Calculated properties

tetragonal PtPd2V (No. 123), -1.6% biaxial strain in the (100) plane | SevenNet-l3i5 (machine-learned potential) | average volume per atom 14.8 Å³ per atom
rhombohedral RuTi2Hf2 (No. 166) | HISS | average volume per atom 18.0 Å³ per atom
monoclinic BiYS3 (No. 11) | PBEsol | average volume per atom 23.3 Å³ per atom
tetragonal GaInZnS4 (No. 82) | SOGGA | average volume per atom 21.4 Å³ per atom
tetragonal Pt4MoW (No. 123), +2.4% uniaxial strain along [001] | optB88-vdW | average volume per atom 15.8 Å³ per atom
orthorhombic Ti2Ba3O7 (No. 42), at 2.5 GPa | r²SCAN | average volume per atom 14.1 Å³ per atom
rhombohedral Sn4Se3Te (No. 166), +0.75% biaxial strain in the (0001) plane | PET-OMat-S (machine-learned potential) | average volume per atom 29.1 Å³ per atom
tetragonal IrB (No. 129) | HSEsol | average volume per atom 10.4 Å³ per atom
trigonal AlIn2P3 (No. 164) | PBEsol | average volume per atom 18.8 Å³ per atom
rhombohedral GeSi3 (No. 160), +1.6% biaxial strain in the (0001) plane | r²SCAN | average volume per atom 21.2 Å³ per atom
tetragonal ZnHf5 (No. 123) | vdW-DF3-opt1 | average volume per atom 20.2 Å³ per atom
tetragonal Pt3PdCo4 (No. 139) | EAM (force field) | average volume per atom 12.9 Å³ per atom